r²SCAN+rVV10 run on free-standing Hf0.5Zr0.5O2 slab (parent phase: polar orthorhombic Pca21, orientation: (101), cation layers: 8), polar along c, Hf and Zr ordered in alternate layers, after adsorption of 5 H2O on each face of the 37 Å² cell (remark: not checked against measurements; includes the effect of the field from its faces' net charge) finished: excess normal force per unit width per face along the 5.04 Å cell edge (positive in tension) = -1.82 N/m, excess stress per surface transverse to the 5.04 Å cell edge (positive values tensile) = -1.35 N/m, per-face excess shear stress magnitude along the 5.04 Å cell vector = 0.46 N/m
r²SCAN+rVV10 run on substrate-free HfO2 film 8 cation layers thick, cut parallel to the (112) plane of the tetragonal P42/nmc crystal, planes indexed using lattice constants 3.6, 3.6, 5.2 Å, after adsorption of 3 NH3 on each face of the 36 Å² cell (remark: not checked against measurements; the film left that phase as it relaxed, and what it became depends on the search) finished: excess normal force per unit width per face along the 5.04 Å cell edge (positive in tension) = -2.43 N/m, excess stress per surface transverse to the 5.04 Å cell edge (positive values tensile) = -0.43 N/m, per-face excess shear stress magnitude along the 5.04 Å cell vector = 0.02 N/m